We ran r2SCAN on cubic Fe2CuAl [F-43m] and found that its ⟨V_Bader⟩(Fe) is 13.5 Å^3, its ⟨V_Bader⟩(Cu) is 14.7 Å^3 and its ⟨V_Bader⟩(Al) is 7.1 Å^3.
We ran r2SCAN+rVV10 on triclinic C16H32N6NiO14 [P-1] and found that its ⟨V_Bader⟩(N) is 11.2 Å^3, its ⟨V_Bader⟩(H) is 3.3 Å^3, its ⟨V_Bader⟩(Ni) is 8.9 Å^3, its ⟨V_Bader⟩(C) is 9.5 Å^3 and its ⟨V_Bader⟩(O) is 17.4 Å^3.
We ran r2SCAN on tetragonal Ca4Pt [I41/amd] and found that its ⟨V_Bader⟩(Ca) is 24.6 Å^3 and its ⟨V_Bader⟩(Pt) is 62.5 Å^3.
We ran r2SCAN+rVV10 on trigonal CsCaTmBr6 [P312] and found that its ⟨V_Bader⟩(Cs) is 40.2 Å^3, its ⟨V_Bader⟩(Ca) is 13.7 Å^3, its ⟨V_Bader⟩(Tm) is 14.7 Å^3 and its ⟨V_Bader⟩(Br) is 42.8 Å^3.
When monoclinic BaAuGeTe3 [P21/m] is calculated with r2SCAN+rVV10, the ⟨V_Bader⟩(Ba) is 28.2 Å^3, the ⟨V_Bader⟩(Au) is 23.0 Å^3, the ⟨V_Bader⟩(Ge) is 18.9 Å^3 and the ⟨V_Bader⟩(Te) is 38.8 Å^3.
We ran r2SCAN+U on orthorhombic BiCrO3 and found that its ⟨V_Bader⟩(Bi) is 16.2 Å^3, its ⟨V_Bader⟩(Cr) is 7.5 Å^3 and its ⟨V_Bader⟩(O) is 11.5 Å^3.
We ran r2SCAN on monoclinic Sc4Nb2Sn3N3 [C2/c] and found that its ⟨V_Bader⟩(Sc) is 10.3 Å^3, its ⟨V_Bader⟩(Nb) is 15.8 Å^3, its ⟨V_Bader⟩(Sn) is 28.1 Å^3 and its ⟨V_Bader⟩(N) is 13.0 Å^3.
When tetragonal Sc2AgAl9 [P4/mmm] is calculated with r2SCAN, the ⟨V_Bader⟩(Sc) is 11.6 Å^3, the ⟨V_Bader⟩(Ag) is 21.4 Å^3 and the ⟨V_Bader⟩(Al) is 17.6 Å^3.
When rhombohedral Ag6VF12 [R-3] is calculated with r2SCAN, the ⟨V_Bader⟩(Ag) is 18.8 Å^3, the ⟨V_Bader⟩(V) is 6.2 Å^3 and the ⟨V_Bader⟩(F) is 13.7 Å^3.
We ran r2SCAN on orthorhombic Rb2KNaPb4 [Cmcm] and found that its ⟨V_Bader⟩(Rb) is 34.3 Å^3, its ⟨V_Bader⟩(K) is 29.0 Å^3, its ⟨V_Bader⟩(Na) is 11.9 Å^3 and its ⟨V_Bader⟩(Pb) is 55.2 Å^3.
We ran r2SCAN on monoclinic Sc6C2OS3 [C2/m] and found that its ⟨V_Bader⟩(Sc) is 9.9 Å^3, its ⟨V_Bader⟩(C) is 17.9 Å^3, its ⟨V_Bader⟩(O) is 14.3 Å^3 and its ⟨V_Bader⟩(S) is 22.9 Å^3.
We ran r2SCAN on ScCu4Si2 [P42/mnm] and found that its ⟨V_Bader⟩(Sc) is 11.1 Å^3, its ⟨V_Bader⟩(Cu) is 12.6 Å^3 and its ⟨V_Bader⟩(Si) is 16.5 Å^3.
We ran r2SCAN+rVV10 on cubic MgCr2Te4 [Fd-3m] and found that its ⟨V_Bader⟩(Mg) is 7.6 Å^3, its ⟨V_Bader⟩(Cr) is 12.4 Å^3 and its ⟨V_Bader⟩(Te) is 40.3 Å^3.
When tetragonal Fr4TiSe4 [I-42m] is calculated with r2SCAN+rVV10, the ⟨V_Bader⟩(Fr) is 45.6 Å^3, the ⟨V_Bader⟩(Ti) is 10.7 Å^3 and the ⟨V_Bader⟩(Se) is 45.6 Å^3.
When monoclinic ScHf2Te4 [C2/m] is calculated with r2SCAN+rVV10, the ⟨V_Bader⟩(Sc) is 11.9 Å^3, the ⟨V_Bader⟩(Hf) is 16.1 Å^3 and the ⟨V_Bader⟩(Te) is 36.0 Å^3.
When monoclinic Fe2CoAl8 [C2/m] is calculated with r2SCAN, the ⟨V_Bader⟩(Fe) is 25.2 Å^3, the ⟨V_Bader⟩(Co) is 29.9 Å^3 and the ⟨V_Bader⟩(Al) is 9.6 Å^3.
When monoclinic Na3CaMgCr3Si8O24 [P2] is calculated with r2SCAN+U, the ⟨V_Bader⟩(Na) is 7.8 Å^3, the ⟨V_Bader⟩(Ca) is 11.4 Å^3, the ⟨V_Bader⟩(Mg) is 4.5 Å^3, the ⟨V_Bader⟩(Cr) is 7.7 Å^3, the ⟨V_Bader⟩(Si) is 2.8 Å^3 and the ⟨V_Bader⟩(O) is 14.2 Å^3.
We ran r2SCAN on hexagonal Sr5Al5Bi [P-6m2] and found that its ⟨V_Bader⟩(Sr) is 22.4 Å^3, its ⟨V_Bader⟩(Al) is 29.1 Å^3 and its ⟨V_Bader⟩(Bi) is 63.5 Å^3.
We ran r2SCAN on Ca2Pt3Al [R-3m] and found that its ⟨V_Bader⟩(Ca) is 12.7 Å^3, its ⟨V_Bader⟩(Pt) is 25.9 Å^3 and its ⟨V_Bader⟩(Al) is 7.8 Å^3.
We ran r2SCAN+U on monoclinic Rb2Zn3PuF12 [C2/m] and found that its ⟨V_Bader⟩(Rb) is 26.8 Å^3, its ⟨V_Bader⟩(Zn) is 8.7 Å^3, its ⟨V_Bader⟩(Pu) is 15.2 Å^3 and its ⟨V_Bader⟩(F) is 14.3 Å^3.
When hexagonal ordered Mg7Ga0.5Al0.5 [P-6m2] is calculated with r2SCAN, the ⟨V_Bader⟩(Mg) is 12.2 Å^3, the ⟨V_Bader⟩(Ga) is 45.0 Å^3 and the ⟨V_Bader⟩(Al) is 55.4 Å^3.
When trigonal La6Al2SiS14 [P3] is calculated with r2SCAN, the ⟨V_Bader⟩(La) is 20.8 Å^3, the ⟨V_Bader⟩(Al) is 5.0 Å^3, the ⟨V_Bader⟩(Si) is 5.5 Å^3 and the ⟨V_Bader⟩(S) is 28.6 Å^3.
When Sr2CuPdO4 [P4/mmm] is calculated with r2SCAN+U, the ⟨V_Bader⟩(Sr) is 15.5 Å^3, the ⟨V_Bader⟩(Cu) is 11.8 Å^3, the ⟨V_Bader⟩(Pd) is 16.5 Å^3 and the ⟨V_Bader⟩(O) is 12.4 Å^3.
When monoclinic C6H12ClCuNO5 [Cc] is calculated with r2SCAN+rVV10, the ⟨V_Bader⟩(N) is 9.5 Å^3, the ⟨V_Bader⟩(H) is 4.4 Å^3, the ⟨V_Bader⟩(Cu) is 10.4 Å^3, the ⟨V_Bader⟩(C) is 6.5 Å^3, the ⟨V_Bader⟩(O) is 15.0 Å^3 and the ⟨V_Bader⟩(Cl) is 30.6 Å^3.